r2SCAN+D3(BJ) gives an iodine atom occupying a tellurium lattice site (site 1 of 3) in Te3Zr [No. 11] (1 in every 24 substituted) a density of states within about 0.4 eV of the Fermi level of 0.263 states/eV per atom.
MS-PBEl gives Cu3MgNi2 [No. 191] a density of states within about 0.4 eV of the Fermi level of 0.725 states/eV per atom.
rev-vdW-DF2 predicts that Hf2Se8TaZr [No. 6] has a density of states within about 0.4 eV of the Fermi level of 0.307 states/eV per atom.
GGA-PBEsol gives a neutral indium-on-tin antisite in Ag3In4Sn [No. 156] (32-atom simulation cell) (remark: doubtful) a density of states within about 0.4 eV of the Fermi level of 0.355 states/eV per atom.
GGA-PBEsol gives an antimony atom occupying a tin lattice site in IrMgRuSn [No. 216] (dopant: Sb, 12.5%) a density of states within about 0.4 eV of the Fermi level of 0.400 states/eV per atom.
HSEsol gives Zn substituting for Al (site 3 of 3) in BaSc4Al5 [P4/mmm] (1 in 20) a density of states within about 0.4 eV of the Fermi level of 0.446 states/eV per atom.
vdW-DF-C09 predicts that Mg3Y3IrCuZn [P3] has a density of states within about 0.4 eV of the Fermi level of 0.786 states/eV per atom.
HSE predicts that a neutral arsenic self-interstitial in As3GeLa2Pd4 [No. 115] (30-atom simulation cell) has a density of states within about 0.4 eV of the Fermi level of 0.317 states/eV per atom.
optPBE-vdW gives B2Fe2Gd [No. 139] a density of states within about 0.4 eV of the Fermi level of 0.812 states/eV per atom, a spin polarisation near the Fermi level of -32.67 % and a largest spin moment on one atom of 6.780 μB.
HSE06+D3(BJ) predicts that Sb substituting for Te (site 3 of 3) in 1T'-TaTe2 [C2/m] (1 in 18) has a density of states within about 0.4 eV of the Fermi level of 0.278 states/eV per atom.
HSE predicts that CoNi4PdPt2Si4 [No. 107] has a density of states within about 0.4 eV of the Fermi level of 0.200 states/eV per atom, a highest zone-centre vibration of the computed cell of 468.2 cm⁻¹ and an energy of mixing from PtPdNi2Si2 and PtCoNi2Si2 in the P4mm structure of -10.04 meV/atom.
SG4 predicts that RhSc3 [No. 62] has a density of states within about 0.4 eV of the Fermi level of 1.051 states/eV per atom.
r²SCAN predicts that La4Ir8Si3Ge5 [C2] has a density of states within about 0.4 eV of the Fermi level of 0.497 states/eV per atom and an energy of mixing from LaIr2Ge2 and LaIr2Si2 in the P4/nmm structure of -4.836 meV/atom.
HSE predicts that B substituting for C in HfRu3C [Pm-3m] (1 in 8) has a density of states within about 0.4 eV of the Fermi level of 0.210 states/eV per atom.
r2SCAN+SOC predicts that a neutral silver monovacancy (next to 3 Ag and 5 Au) in Ag5Au5Ba2 [No. 47] (24-atom simulation cell) has a density of states within about 0.4 eV of the Fermi level of 0.363 states/eV per atom.
HSE predicts that a neutral F vacancy (site 1 of 2) in Sr6N2OF3 [C2/m] (36-atom cell) has a density of states within about 0.4 eV of the Fermi level of 0.231 states/eV per atom.